DFT results

When Hf2TaS4Se2 in C2/m is calculated with r2SCAN+D3(BJ), the electronic density of states near the Fermi level (within about 0.2 eV) is 0.328 states/eV per atom. When a Zr3O(10-10) slab in R-3c (film 8.1 angstroms in thickness) is calculated with DFT (PBEsol), the electronic density of states near the Fermi level (within about 0.2 eV) is 0.790 states/eV per atom. When a (110) slab of CrMnAl2 (~10 Å thick, outermost Al replaced by Cd) is calculated with DFT (r2SCAN), the electronic density of states near the Fermi level (within about 0.2 eV) is 0.551 states/eV per atom. We ran hybrid DFT (HSE06) on an Ir8In(1 1 0) slab in I4/mmm (film 11.6 angstroms in thickness) and found that its electronic density of states near the Fermi level (within about 0.2 eV) is 0.863 states/eV per atom. We ran rev-vdW-DF2 on a VIr2Zn(1 1 0) slab in P4/mmm (film 3.9 angstroms in thickness) and found that its electronic density of states near the Fermi level (within about 0.2 eV) is 0.768 states/eV per atom. We ran DFT (PBEsol) on a Sr8Ca(1 1 0) slab in I4/mmm (film 17.6 angstroms in thickness) and found that its electronic density of states near the Fermi level (within about 0.2 eV) is 1.206 states/eV per atom. We ran hybrid DFT (HSE06) on a (10-11) slab of IrRh2In4 (thickness ≈ 8 Å, indices referred to the ordered cell, Ga substituted for the outermost In) and found that its electronic density of states near the Fermi level (within about 0.2 eV) is 0.380 states/eV per atom. When a FePtNi2(1 0 0) slab in I4/mmm (film 5.5 angstroms in thickness) is calculated with DFT (r2SCAN), the electronic density of states near the Fermi level (within about 0.2 eV) is 0.932 states/eV per atom, the spin polarization P close to the Fermi level is -62.69 % and the highest spin moment of any atom is 3.319 Bohr magnetons. When a Mg2Au3Ag3(0 1 0) slab in Immm (film 9.6 angstroms in thickness) is calculated with mBEEF (remark: doubtful), the electronic density of states near the Fermi level (within about 0.2 eV) is 0.297 states/eV per atom. We ran hybrid DFT (HSE06) on a WMoC(10-10) slab in P-3m1 (film 10.5 angstroms in thickness) and found that its electronic density of states near the Fermi level (within about 0.2 eV) is 0.459 states/eV per atom. We ran DFT (r2SCAN) on a Ta3Cu2Al3(11-20) slab in P3m1 (film 8.7 angstroms in thickness) and found that its electronic density of states near the Fermi level (within about 0.2 eV) is 0.538 states/eV per atom. When a CaSc4Ga5(1 1 0) slab in P4/mmm (film 4.8 angstroms in thickness) is calculated with r2SCAN+D3(BJ), the electronic density of states near the Fermi level (within about 0.2 eV) is 0.598 states/eV per atom. When a ScAgGe(10-10) slab in P-62m (film 13.8 angstroms in thickness) is calculated with DFT (r2SCAN), the electronic density of states near the Fermi level (within about 0.2 eV) is 0.380 states/eV per atom. When a Ta5Mo2(0001) slab in R-3m (film 19.5 angstroms in thickness) is calculated with r2SCAN+SOC, the electronic density of states near the Fermi level (within about 0.2 eV) is 1.067 states/eV per atom. When a Ta4Nb5(10-10) slab in P-3m1 (film 16.1 angstroms in thickness) is calculated with DFT (r2SCAN), the electronic density of states near the Fermi level (within about 0.2 eV) is 1.314 states/eV per atom. When an YRhAu2(1 0 0) slab in I-4m2 (film 10.4 angstroms in thickness) is calculated with DFT-LDA, the electronic density of states near the Fermi level (within about 0.2 eV) is 0.495 states/eV per atom. When Ba5Ag in P4/mmm is calculated with r2SCAN+SOC, the electronic density of states near the Fermi level (within about 0.2 eV) is 1.296 states/eV per atom. We ran SG4 on an Y5SbBi4(1 0 0) slab in Immm (film 8.8 angstroms in thickness) and found that its electronic density of states near the Fermi level (within about 0.2 eV) is 0.258 states/eV per atom. We ran r2SCAN+D3(BJ)-ATM on a Nb2IrPdSi2(0 1 0) slab in Pmc21 (film 7.3 angstroms in thickness) and found that its electronic density of states near the Fermi level (within about 0.2 eV) is 0.705 states/eV per atom. When a Co3PtCu3(11-20) slab in R3m (film 5.1 angstroms in thickness) is calculated with DFT (r2SCAN), the electronic density of states near the Fermi level (within about 0.2 eV) is 0.563 states/eV per atom and the highest spin moment of any atom is 2.143 Bohr magnetons. When a (110) slab of LaCoPdP2 (t_film ≈ 8 Å, surface ∥ parent {100}_tet, Ni replacing the outermost Co) is calculated with DFT (r2SCAN), the electronic density of states near the Fermi level (within about 0.2 eV) is 0.521 states/eV per atom. We ran optB86b-vdW on a nanosheet of Sn2Te2Se in R-3m (2L) (remark: doubtful: the k-mesh, or the interpolation on it, may be too coarse) and found that its electronic density of states near the Fermi level (within about 0.2 eV) is 0.486 states/eV per atom. We ran hybrid DFT (HSE06) on a LaAu2ZnAl2(11-20) slab in P-3m1 (film 8.8 angstroms in thickness) (remark: doubtful) and found that its electronic density of states near the Fermi level (within about 0.2 eV) is 0.451 states/eV per atom. When a V2Mn3Al(1 0 1) slab in P4/mmm (film 8.2 angstroms in thickness) is calculated with DFT (PBEsol) (remark: doubtful), the electronic density of states near the Fermi level (within about 0.2 eV) is 0.788 states/eV per atom, the spin polarization P close to the Fermi level is -35.25 % and the highest spin moment of any atom is 3.212 Bohr magnetons.